Computed values

HSE run on Cd6SSe2Te3 in No. 25, neutral Te on the Se site (Te(Se)), calculated in a cell of 24 atoms finished: average outward displacement of the defect's nearest neighbors = 0.131 Å, maximum host-atom displacement = 0.145 Å
GGA-PBEsol run on CdAg2SiS4 in No. 121, (100) surface, t_film = 8.3 Å finished: surface energy γ = 0.76 J m-2
BEEF-vdW run on LaCuGa in P-62m finished: calculated energy gap = 0.00 eV
PET-OMat-S (machine-learned potential) run on Al4Ni3Ru in No. 123 finished: E_form = -0.66 eV/atom
AM05 run on HfTiN in P3m1, O substituting for N, 1 in 9 (remark: doubtful: it includes the strain energy of another functional's geometry) finished: ΔE_sub = -1.31 eV
HISS run on Ga2In3As2Sb3 in No. 160 (remark: doubtful: the gap is so narrow that the bands may be inverted) finished: electron effective mass = 0.03 m_e
PBEsol+DMFT run on ZnCoRuTa in No. 216, (110) surface, t_film = 4.2 Å finished: calculated energy gap = 0.00 eV
LDA+U run on mcbirneyite (copper(II) orthovanadate), substitutional Re on the vanadium site (Re(V)), site fraction 1/4 finished: total magnetic moment per cell = 4 μB, maximum site-projected spin moment = 0.609 μB